First-principles data

According to HSE06+D3, MnTe3Y (space group P2/m, No. 10) (remark: the magnetic order is undecided) has a largest local moment of 4.47 Bohr magnetons and a magnetization of 0.00 T.
At the r²SCAN level, AgAl15Cu4La5 (space group I4, No. 79) (no spin) shows a crystallographic density D_x of 4.88 g cm⁻³, a cohesive energy of 4.18 eV atom⁻¹ and a density of states at the Fermi level of 0.289 per eV per atom.
Experiment gives InLiTe2 (I-42d) a band gap of 1.5 eV (tetragonal, direct). According to G0W0 from r²SCAN, with r²SCAN's spin-orbit correction, chalcopyrite InLiTe2 (light: 520, lifetime: 1, gap: G0W0, bands: semilocal) has a calculated energy gap of the cell's light-absorbing material of 2.49 eV.
According to r²SCAN+U, CuGeMnNaO4 (space group I-4, No. 82) has a magnetic moment of 0.0 μB/atom.
At the r²SCAN+rVV10 level, AsLa4O2 (space group P1, No. 1) shows an E_f of -2.3 eV atom⁻¹.
At the r²SCAN+DMFT at 600 K level, CaCo2MgN2 (space group P-4m2, No. 115) (double counting: following, bands: r2scan, kelvin: 600) shows a smaller of the magnetic-ion shares of the valence and conduction band edge states in DMFT, taken as 0 when no gap exists or a wide band sets it of 0.00 %.
At the r²SCAN+rVV10 level, Ni2HfZrS6 (space group P3m1) shows a cell volume per atom of 19 Å³/atom.
At the r²SCAN+U level, Ca2MoNiO6 (space group P4/mmm, No. 123) shows a calculated band gap of 0.0 eV.
According to r²SCAN, GeY7 (space group Pnma, No. 62) has an E_f of -0.2 eV atom⁻¹.
At the r²SCAN+U level, CoHf2O5 (space group Cc, No. 9) shows an E_f of -3.2 eV atom⁻¹.
At the r²SCAN+rVV10 level, AlSnN (space group R-3m) shows a magnetic moment of 0.0 μB/atom.
According to r²SCAN, Dy2GeO6Pd (space group C2/c, No. 15) has a cell volume per atom of 13 Å³/atom.